First-principles data

Calculations on PbB$_{2}$S$_{4}$ (I422) with r²SCAN (remark: doubtful) yield a hole effective mass (harmonic mean over directions) of 0.581 m0.

Calculations on orthorhombic AlKO$_{2}$ (-1.6% biaxial strain in the (001) plane) with GGA-PBEsol (remark: doubtful) yield a hole effective mass (harmonic mean over directions) of 3.316 m0.

With PBEsol+D3, we obtain for Zn$_{3}$PbS$_{2}$Se$_{2}$ (Cmm2) a hole effective mass (harmonic mean over directions) of 0.713 m0.

Calculations on Al$_{2}$RuTi (F$\bar{4}$3m) (+2.25% biaxial strain in the (111) plane) with MVS yield a hole effective mass (harmonic mean over directions) of 0.621 m0.

Calculations on KBaAs (F-43m) (on the lattice of KBaSb) with LAK (remark: doubtful) yield a hole effective mass (harmonic mean over directions) of 1.516 m0.

With PBEsol+D3(BJ), we obtain for 3R-Lu$_{2}$CCl$_{2}$ (at 3 GPa) a hole effective mass (harmonic mean over directions) of 0.822 m0.

Calculations on C$_{6}$H$_{4}$S$_{4}$ (P$\bar{1}$) (at 4.5 GPa) with rVV10 (remark: doubtful: the cell isn't fully relaxed) yield a hole effective mass (harmonic mean over directions) of 1.600 m0.

With revTPSS, we obtain for a 2D form of MoWS$_{3}$Se (-2% uniaxial strain in its plane, at right angles to a shortest lattice vector) a hole effective mass (harmonic mean over directions) of 0.507 m0.

Calculations on AlB$_{3}$N$_{4}$ (Cm) with r²SCAN+rVV10 yield a hole effective mass (harmonic mean over directions) of 1.520 m0, a Hill shear modulus of 87.77 GPa, a Hill-averaged Young's modulus of 231.0 GPa, a Hill-averaged Poisson ratio of 0.316 and a polycrystalline longitudinal sound velocity of 10.73 km s⁻¹.

Calculations on ZrSnGe$_{2}$O$_{8}$ (P$\bar{4}$2m) with TASK (remark: doubtful) yield a hole effective mass (harmonic mean over directions) of 1.587 m0.

Calculations on SrSnP2O8 (C2/m) with vdW-DF (remark: doubtful) yield a hole effective mass (harmonic mean over directions) of 2.140 m0.

With r²SCAN+D3(BJ), we obtain for Al$_{2}$In$_{2}$STe$_{3}$ (P3m1) (+1% biaxial strain in the (0001) plane) a hole effective mass (harmonic mean over directions) of 0.274 m0, a strain energy of 1.596 meV per atom and a direction-averaged in-plane stress σ$_{ip}$ (positive for tension) of 0.825 GPa.